{"formula": "monoclinic Ga2Zn3MgY6", "sg": "Cm, no. 8", "xc": "PBEsol", "bulk modulus K [GPa]": 65}
{"formula": "monoclinic PdPtTeSe3", "sg": "Pc, no. 7", "xc": "PBEsol", "bulk modulus K [GPa]": 39}
{"formula": "monoclinic Ga2Y3Ge2", "sg": "C2/m, no. 12", "xc": "HSE06", "bulk modulus K [GPa]": 79}
{"formula": "orthorhombic In2ZnSe2S2", "sg": "Cmm2, no. 35", "xc": "vdW-DF", "bulk modulus K [GPa]": 36}